DFT results

At the RPBE//r2SCAN+rVV10 level, the reaction In-O-H* + InMe3 → In-O-InMe2* + CH4 (next cycle's ligand exchange; following O-H* + InMe3 → O-InMe2* + CH4 and then O-InMe2* + H2O → O-InMe(OH)* + CH4 and then O-InMe(OH)* + H2O → O-In(OH)2* + CH4; the grafted In is bonded to one O and one OH of the surface) on α-cristobalite SiO2(101) with 4.9 single silanols per nm² (1.63 nm² cell) (remark: not checked against measurements; the reference surface relaxed to a lower form; the starting fragment isn't quite the equation's) shows an E(pre-reaction complex) − E(surface) − E(gas-phase reactant) of 0.16 eV.